First-principles data

Crystal; Symmetry; Theory; Result
tetragonal Tl2MoCl6; I4/mmm, tetragonal; r2SCAN+U+rVV10; "average Bader charge of Tl 0.81 e; average Bader charge of Mo 2.00 e; average Bader charge of Cl -0.60 e"
tetragonal V2SbO6; P42nm, tetragonal; r2SCAN+U; "average Bader charge of V 2.14 e; average Bader charge of Sb 3.08 e; average Bader charge of O -1.23 e"
tetragonal CaAu4Al8Si; I4/mmm, tetragonal; r2SCAN meta-GGA; "average Bader charge of Ca 1.43 e; average Bader charge of Au -3.51 e; average Bader charge of Al 1.82 e; average Bader charge of Si -1.97 e"
BaVOF4; Fdd2; r2SCAN+U; "average Bader charge of Ba 1.76 e; average Bader charge of V 2.23 e; average Bader charge of O -0.90 e; average Bader charge of F -0.77 e"
tetragonal La5AgAu4; P4/mmm, tetragonal; r2SCAN meta-GGA; "average Bader charge of La 1.46 e; average Bader charge of Ag -1.23 e; average Bader charge of Au -1.52 e"
cubic Ba4Se; Pm-3m, cubic; r2SCAN+rVV10; "average Bader charge of Ba 0.39 e; average Bader charge of Se -1.56 e"
triclinic C5H5CoN5O3; P-1, triclinic; r2SCAN+rVV10; "average Bader charge of Co 1.39 e; average Bader charge of C 0.80 e; average Bader charge of O -1.26 e; average Bader charge of N -0.66 e; average Bader charge of H 0.35 e"
triclinic Zr2ON2; P1, triclinic; r2SCAN meta-GGA; "average Bader charge of Zr 2.44 e; average Bader charge of O -1.38 e; average Bader charge of N -1.75 e"
CaAg4Ge2; Cmmm; r2SCAN meta-GGA; "average Bader charge of Ca 1.44 e; average Bader charge of Ag -0.14 e; average Bader charge of Ge -0.43 e"
orthorhombic ZnAl6; Cmcm, orthorhombic; r2SCAN meta-GGA; "average Bader charge of Zn -1.58 e; average Bader charge of Al 0.26 e"
Pd9ZnSb2; P4/mmm; r2SCAN meta-GGA; "average Bader charge of Pd -0.21 e; average Bader charge of Zn 0.53 e; average Bader charge of Sb 0.70 e"
monoclinic CsRb2K3Cl6; C2/m, monoclinic; r2SCAN+rVV10; "average Bader charge of Cs 0.84 e; average Bader charge of Rb 0.85 e; average Bader charge of K 0.85 e; average Bader charge of Cl -0.85 e"
orthorhombic CoNi6Pt5; Immm, orthorhombic; r2SCAN meta-GGA; "average Bader charge of Co 0.45 e; average Bader charge of Ni 0.34 e; average Bader charge of Pt -0.50 e"
rhombohedral AlSn4Sb5; R3m, rhombohedral; r2SCAN+rVV10; "average Bader charge of Al 1.79 e; average Bader charge of Sn 0.33 e; average Bader charge of Sb -0.62 e"
CaBi3O4Br3; I4mm; r2SCAN+rVV10; "average Bader charge of Ca 1.60 e; average Bader charge of Bi 1.84 e; average Bader charge of O -1.27 e; average Bader charge of Br -0.69 e"
Y3Ni8Pd; R3m; r2SCAN meta-GGA; "average Bader charge of Y 1.57 e; average Bader charge of Ni -0.51 e; average Bader charge of Pd -0.63 e"
tetragonal CrRh5As; P4/mmm, tetragonal; r2SCAN meta-GGA; "average Bader charge of Cr 1.07 e; average Bader charge of Rh -0.23 e; average Bader charge of As 0.09 e"
Ba4TaP4; P42/nmc; r2SCAN+rVV10; "average Bader charge of Ba 1.27 e; average Bader charge of Ta 1.42 e; average Bader charge of P -1.62 e"
orthorhombic Y12Co5Sn; Immm, orthorhombic; r2SCAN meta-GGA; "average Bader charge of Co -2.09 e; average Bader charge of Sn -2.39 e"
rhombohedral SrPd2Sn; R-3m, rhombohedral; r2SCAN meta-GGA; "average Bader charge of Sr 1.43 e; average Bader charge of Pd -0.78 e; average Bader charge of Sn 0.13 e"
tetragonal Dy2BiO2; I4/mmm, tetragonal; r2SCAN meta-GGA; "average Bader charge of Dy 2.02 e; average Bader charge of Bi -1.23 e; average Bader charge of O -1.41 e"
trigonal InZrTaO6; P-31c, trigonal; r2SCAN meta-GGA; "average Bader charge of In 2.06 e; average Bader charge of Zr 2.66 e; average Bader charge of Ta 3.00 e; average Bader charge of O -1.29 e"
triclinic C36H34O4; P-1, triclinic; r2SCAN+rVV10; "average Bader charge of C 0.10 e; average Bader charge of H 0.03 e; average Bader charge of O -1.17 e"
monoclinic BiGeF7; P21, monoclinic; r2SCAN meta-GGA; "average Bader charge of Bi 2.38 e; average Bader charge of Ge 2.83 e; average Bader charge of F -0.74 e"
cubic La5Rh3Al2; I213, cubic; r2SCAN meta-GGA; "average Bader charge of La 1.12 e; average Bader charge of Rh -2.21 e; average Bader charge of Al 0.51 e"
monoclinic La2AlVO6; P21/c, monoclinic; r2SCAN+U; "average Bader charge of La 2.14 e; average Bader charge of Al 2.59 e; average Bader charge of V 1.93 e; average Bader charge of O -1.47 e"
Na3FeO4; P2/c; r2SCAN+U; "average Bader charge of Na 0.86 e; average Bader charge of Fe 1.96 e; average Bader charge of O -1.14 e"
triclinic K2B12F12·4H2O; P-1, triclinic; r2SCAN meta-GGA; "average Bader charge of K 0.92 e; average Bader charge of H 0.61 e; average Bader charge of B 0.69 e; average Bader charge of O -1.21 e; average Bader charge of F -0.85 e"
trigonal PbCdTeO6; P-31c, trigonal; r2SCAN meta-GGA; "average Bader charge of Pb 2.18 e; average Bader charge of Cd 1.45 e; average Bader charge of Te 3.39 e; average Bader charge of O -1.17 e"
monoclinic Na2Pu2O7; P21/m, monoclinic; r2SCAN+U; "average Bader charge of Na 0.91 e; average Bader charge of Pu 2.66 e; average Bader charge of O -1.02 e"
rhombohedral AgZn7Al12; R-3, rhombohedral; r2SCAN meta-GGA; "average Bader charge of Ag -0.48 e; average Bader charge of Zn -0.56 e; average Bader charge of Al 0.37 e"
monoclinic Hf2Ni5Cu2; C2/m, monoclinic; r2SCAN meta-GGA; "average Bader charge of Hf 1.64 e; average Bader charge of Ni -0.53 e; average Bader charge of Cu -0.32 e"